| formula | symmetry | functional | result |
|---|---|---|---|
| Y$_{2}$MgIr$_{2}$ | C2/c | DFT-r2SCAN | shortest Ir–Ir distance 2.55 Å; nearest-neighbour bond length d(Mg–Ir) 2.68 Å; nearest-neighbour bond length d(Y–Ir) 2.90 Å |
| Rb$_{2}$CuPuBr$_{6}$ | C2/m | r2SCAN+rVV10 | magnetic moment per atom 0.00 μ_B/atom |
| SrAuAl | P4/nmm | DFT-r2SCAN | absorptive part of the interband relative permittivity at 3 eV 6.9; absorptive part of the interband relative permittivity at 5 eV 4.9 |
| Pd$_{2}$Cu$_{3}$Au$_{3}$ | Immm | DFT-r2SCAN | ρ × λ (worst axis) 11.3 ×10⁻¹⁶ Ω m² |
| Si$_{2}$Se$_{3}$S | Cm | r2SCAN+rVV10 | stiffness coefficient c$_{11}$ 22.2 GPa; stiffness coefficient c$_{12}$ 5.0 GPa; stiffness coefficient c$_{13}$ 3.1 GPa; stiffness coefficient c$_{22}$ 108 GPa; stiffness coefficient c$_{23}$ -0.6 GPa; stiffness coefficient c$_{33}$ 21.7 GPa |
| VBSe3 | R-3 | r2SCAN+rVV10 | average Bader volume per V atom 10.2 Å³; average Bader volume per B atom 6.3 Å³; average Bader volume per Se atom 25.7 Å³ |
| Tb$_{7}$RhI$_{12}$ | R-3 | r2SCAN+rVV10 shifted to the HSE06 gap | long-wavelength refractive index 3.02; optical permittivity ε$_{opt}$ 9.14; index of refraction at 589 nm 2.38; Δn (long-wavelength limit) 0.418; birefringence (λ = 589 nm) 0.314; direct-transition absorption onset at α = 1 × 10⁴ cm⁻¹ 0.50 eV |
| OsC3O3Cl2 | C2/m | r2SCAN+rVV10 shifted to the HSE06 gap | long-wavelength refractive index 1.91; optical permittivity ε$_{opt}$ 3.65; index of refraction at 589 nm 1.96; Δn (long-wavelength limit) 0.083; birefringence (λ = 589 nm) 0.105; V-number 25 |
| YVRu2 | P4/mmm | DFT-r2SCAN | ratio of absorption cross-section to particle volume for a small sphere suspended in water at wavelengths of 400 to 700 nm 8.6 μm²/μm³; ratio of absorption cross-section to particle volume for a small sphere suspended in water at wavelengths of 700 to 1350 nm 3.1 μm²/μm³ |
| Rb3Y2PuSe6 | C2/m | r2SCAN+rVV10 | average net Bader charge per Rb atom 0.79 e; average net Bader charge per Y atom 1.98 e; average net Bader charge per Pu atom 1.75 e; average net Bader charge per Se atom -1.34 e |
| Y$_{2}$Ti$_{2}$O$_{5}$Se$_{2}$ | I4/mmm | DFT-r2SCAN | yttrium electric field gradient (V$_{zz}$) 5.29 ×10²¹ V/m²; Y quadrupolar asymmetry parameter η$_{Q}$ 0.00; titanium electric field gradient (V$_{zz}$) 2.52 ×10²¹ V/m²; Ti quadrupolar asymmetry parameter η$_{Q}$ 0.00; magnitude of C$_{Q}$(Ti) 15.0 MHz; highest nuclear quadrupole resonance frequency of titanium 3.22 MHz |
| ScRhGa$_{5}$ | P4/mmm | DFT-r2SCAN | DOS at E$_{F}$ 0.26 per eV per atom |
| Ba3Fe3Se7 | P63mc | r2SCAN+rVV10 | G 8.9 GPa; elastic modulus (E) 24.3 GPa; Poisson's coefficient ν 0.37; ρ 5.02 g/cm3; bulk modulus 29.9 GPa; universal anisotropy index A^U 0.74 |
| InGaTeO6 | P-31c | DFT-r2SCAN | calculated band-gap energy 2.28 eV |
| KSi$_{2}$O$_{3}$N | P6$_{3}$22 | DFT-r2SCAN | effective mass of electrons 0.48 m_0 |
| K$_{2}$Sr$_{2}$UO$_{6}$ | C2/m | DFT-r2SCAN | nearest-neighbour bond length d(U–O) 2.08 Å; nearest-neighbour bond length d(Sr–O) 2.47 Å; nearest-neighbour bond length d(K–O) 2.76 Å |
| Zn$_{2}$GaSn | I-42d | DFT-r2SCAN | plasma frequency 6.29 eV; v$_{F}$,rms 9.95 ×10⁵ m/s; product of resistivity and mean free path 13.6 ×10⁻¹⁶ Ω m²; minimum unscreened plasma frequency 3.03 eV; maximum plasma energy ħω_p 7.39 eV; product of resistivity and electron mean free path along the most favourable axis 10.0 ×10⁻¹⁶ Ω m² |
| PdAgAuIn | F-43m | DFT-r2SCAN | ratio of absorption cross-section to particle volume for a small sphere suspended in water at wavelengths of 400 to 700 nm 35 μm²/μm³; ratio of absorption cross-section to particle volume for a small sphere suspended in water at wavelengths of 700 to 1350 nm 0.84 μm²/μm³ |
| Sc$_{8}$CAs$_{3}$S$_{3}$ | R-3m | DFT-r2SCAN | reflectivity (450 nm) 35 %; reflectivity (550 nm) 30 %; reflectivity (633 nm) 26 %; reflectivity (650 nm) 25 % |
| NiFe$_{2}$Br$_{8}$ | C2/m | r2SCAN+U+rVV10 | average net Bader charge per Ni atom 1.02 e; average net Bader charge per Fe atom 1.41 e; average net Bader charge per Br atom -0.48 e |
| K$_{2}$InVCl$_{6}$ | P-1 | DFT-HSE06 | calculated minimum direct energy gap 1.73 eV |
| Nb2NiPd9 | P4/mmm | DFT-r2SCAN | magnitude of C$_{Q}$(Ni) 36.0 MHz; highest nuclear quadrupole resonance frequency of nickel 18.0 MHz |
| SnSb6Te10 | R-3m | r2SCAN+rVV10 shifted to the HSE06 gap | real part of the refractive index at 589 nm with the electric field perpendicular to c 4.44; refractive index at 589 nm for light polarized along c 5.30 |
| Ba2TaO4 | I4/mmm | DFT-r2SCAN | average net Bader charge per Ba atom 1.46 e; average net Bader charge per Ta atom 2.67 e; average net Bader charge per O atom -1.40 e |